Computed values

Ta6Ru7 in R-3m by PBEsol => mean atomic volume 15.5 Å³/atom
BaSr2CaSb2O in I4mm by MACE-MPA-0 (machine-learned potential) => mean atomic volume 31.4 Å³/atom
LaBiIn2O6 in Pmn2_1 by r²SCAN => mean atomic volume 13.9 Å³/atom
Rb2ScAgF6 in R-3 by HSE06 => mean atomic volume 17.6 Å³/atom
TaW4Mo4 in I4/mmm by PBEsol => mean atomic volume 15.7 Å³/atom
CoAlO4 in Cmmm by PBEsol => mean atomic volume 8.8 Å³/atom
TiAl8 in I4/mmm by r²SCAN => mean atomic volume 15.9 Å³/atom
Ag2Al6AsP3Te4 in Fmm2 by HSE06 => mean atomic volume 25.6 Å³/atom